silver sodium bromide (AgNaBr$_2$) (R$\bar{3}$m) by HSE06 => calculated largest spacing between adjacent energy levels near the Fermi level 3.595 eV, calculated HOMO-LUMO energy gap ΔE$_{HL}$ 3.595 eV
Be$_3$CdS$_3$Se(11$\bar{2}$0) (R3m), 5.4-Å-thick slab by r2SCAN => ionisation energy 6.1 eV
Zn-Fe compound ZnFe$_{15}$ (Pm$\bar{3}$m) by PBEsol => electronic density of states near the Fermi level (within about 0.4 eV) 0.974 states/eV per atom, spin polarization around the Fermi energy 19.41 %, highest spin moment of any atom 2.185 μB
Fe4Ni (I4/mmm), (001) surface, 21.3 Å film by revPBE => vacuum work function 3.2 eV
tantalum niobium nitride (Ta$_2$NbN$_3$) (Amm2), C$_{\mathrm{N}}$ defect (next to 2 Nb and 4 Ta), on 1 of 15 sublattice sites by r2SCAN => lattice constant a 2.882 angstrom, unit cell dimension b 2.952 angstrom, c 15.33 angstrom, mean distance between the dopant and its 6 nearest neighbours 2.229 angstrom, volumetric strain based on volume per atom 0.367 %
GeSb$_2$Se$_2$Te$_2$ (R3m), 2D sheet, 1L by rev-vdW-DF2 => formation energy per atom -0.1 eV per atom
orthorhombic PdGe(010), 5.3-Å-thick slab by optB88-vdW => vacuum work function 4.6 eV
3R-WS$_2$, 2D sheet, 2-layer by vdW-DF => hole effective mass (harmonic mean over directions) 1.025 m₀
Cr-Co compound CrCo, (110) slab, slab thickness ca. 9 Å, Miller indices {100} in the underlying cubic lattice, Mn substitution at the outermost Cr positions by PBE (remark: doubtful) => vacuum work function 4.2 eV
Ba3W2O9 (R-3c) by PBE (remark: doubtful: it includes the strain energy of another functional's geometry) => formation energy per atom -2.7 eV per atom
In$_2$CTe(11$\bar{2}$0) (R3m), 5.9-Å-thick slab by PBEsol => mean NN distance 2.325 angstrom, film thickness t from the outermost nuclear positions 4.730 angstrom, closest atom–atom distance 2.113 angstrom
alpha-cristobalite SiO2 (P43212), (100) surface, 10.1 Å film by HSE06@PBE => electron affinity χ 4.0 eV [observed: SiO2 (amorphous): electron affinity 0.9 eV (298 K)]
Ni-Cu-Zn compound Ni$_2$CuZn (Fm$\bar{3}$m), (110) face, 8.0-Å-thick slab by PBEsol => vacuum work function 4.9 eV
SnPtSSe$_3$ (P3m1), Sb$_{\mathrm{S}}$ defect, on 1 of 4 sublattice sites by MACE-MPA-0 (machine-learned potential) (remark: doubtful: it includes the strain energy of another functional's geometry) => energy of substitution 1.2 eV
sodium barium phosphide (NaBaP) (P$\bar{6}$2m), (10$\bar{1}$0) face, 6.8-Å-thick slab by r2SCAN+D3(BJ)-ATM => surface energy per unit area 0.8 J m⁻²
Co-Ni compound CoNi$_6$ (C2/m), (100) face, 14.9-Å-thick slab by MEAM (force field) => surface energy per unit area 1.9 J m⁻²